Al impurity at the Σ5 (210)[001] symmetric tilt grain boundary in face-centered cubic Rh (substitutional at a Rh site 3.7 Å from the GB plane, one solute per 0.81 nm²) was studied in r²SCAN (remark: this method missed its lab check), where its segregation energy ΔE$_{seg}$ from a bulk Rh substitutional site (negative if bound) equals -0.03 eV.